{"formula": "cubic La4AsP3", "sg": "#221", "case": "temperature: 300, doping: 20", "xc": "scattering in proportion to the density of states in PBEsol with spin-orbit coupling", "Seebeck coefficient with 10²⁰ electrons per cm³ at 300 K, with scattering in proportion to the density of states [μV/K]": -61, "Seebeck coefficient with 10²⁰ holes per cm³ at 300 K, with scattering in proportion to the density of states [μV/K]": -13}
{"formula": "NaCl-type LaP", "case": "temperature: 300, doping: 20", "xc": "scattering in proportion to the density of states in r²SCAN with spin-orbit coupling", "Seebeck coefficient with 10²⁰ electrons per cm³ at 300 K, with scattering in proportion to the density of states [μV/K]": -30, "Seebeck coefficient with 10²⁰ holes per cm³ at 300 K, with scattering in proportion to the density of states [μV/K]": 56}
{"formula": "tetragonal HoZnBiO", "sg": "#129", "case": "temperature: 300, doping: 20", "xc": "scattering in proportion to the density of states in r²SCAN with spin-orbit coupling", "Seebeck coefficient with 10²⁰ electrons per cm³ at 300 K, with scattering in proportion to the density of states [μV/K]": 20, "Seebeck coefficient with 10²⁰ holes per cm³ at 300 K, with scattering in proportion to the density of states [μV/K]": 30}
{"formula": "tetragonal CaMgPb", "sg": "#129", "case": "temperature: 300, doping: 20", "xc": "scattering in proportion to the density of states in PBE with spin-orbit coupling", "Seebeck coefficient with 10²⁰ electrons per cm³ at 300 K, with scattering in proportion to the density of states [μV/K]": 7, "Seebeck coefficient with 10²⁰ holes per cm³ at 300 K, with scattering in proportion to the density of states [μV/K]": 9}
{"formula": "orthorhombic AuTe2Cl", "sg": "#63", "case": "temperature: 300, doping: 20", "xc": "scattering in proportion to the density of states in r²SCAN with spin-orbit coupling", "Seebeck coefficient with 10²⁰ electrons per cm³ at 300 K, with scattering in proportion to the density of states [μV/K]": 34, "Seebeck coefficient with 10²⁰ holes per cm³ at 300 K, with scattering in proportion to the density of states [μV/K]": 57}
{"formula": "tetragonal KCdAs", "sg": "#129", "case": "temperature: 300, doping: 20", "xc": "scattering in proportion to the density of states in r²SCAN with spin-orbit coupling", "Seebeck coefficient with 10²⁰ electrons per cm³ at 300 K, with scattering in proportion to the density of states [μV/K]": 10, "Seebeck coefficient with 10²⁰ holes per cm³ at 300 K, with scattering in proportion to the density of states [μV/K]": 87}
{"formula": "tetragonal CaTbBiTe", "sg": "#123", "case": "temperature: 300, doping: 20", "xc": "scattering in proportion to the density of states in PBEsol with spin-orbit coupling", "Seebeck coefficient with 10²⁰ electrons per cm³ at 300 K, with scattering in proportion to the density of states [μV/K]": -24, "Seebeck coefficient with 10²⁰ holes per cm³ at 300 K, with scattering in proportion to the density of states [μV/K]": -25}
{"formula": "rhombohedral RbAcO2", "sg": "#166", "case": "temperature: 300, doping: 20", "xc": "scattering in proportion to the density of states in r²SCAN with spin-orbit coupling", "Seebeck coefficient with 10²⁰ electrons per cm³ at 300 K, with scattering in proportion to the density of states [μV/K]": -19, "Seebeck coefficient with 10²⁰ holes per cm³ at 300 K, with scattering in proportion to the density of states [μV/K]": 183}